Calculated properties

Within RS-DDH, K2HgSiS3Se (Cm) is found to have a calculated bandgap of 2.44 eV.
MgLi2SiTe4 (I-42m) was studied in OFR2, where its calculated bandgap equals 1.64 eV.